Calculated properties

| Formula | Symmetry | Functional | Heat of formation [eV/atom] |
|---|---|---|---|
| Y2PtZn | P4/mmm, tetragonal | SevenNet-l3i5 (machine-learned potential) | -0.83 |